Simulation summary

| compound | functional | H2O adsorption energy (HSE06+D4) [eV] | NH3 adsorption energy (HSE06+D4) [eV] | adsorption energy of H2O relative to that of NH3 at the HSE06-D4 level [eV] |
|---|---|---|---|---|
| (010) M'-type LuTaO4 surface | the study of adsorption in HSE06+D4 (starting from r²SCAN's structures) | -1.00 | -1.04 | 0.03 |